First-principles data

- ScMn₆Ge₆ (P6/mmm): r²SCAN CIE 1976 lightness 76, a* 6, b* coordinate in CIELAB colour space 3, chroma in the CIE L*a*b* colour space 6
- CuAl (P2₁/m): r²SCAN CIE 1976 lightness 84, a* 0.00, b* coordinate in CIELAB colour space -3, chroma in the CIE L*a*b* colour space 3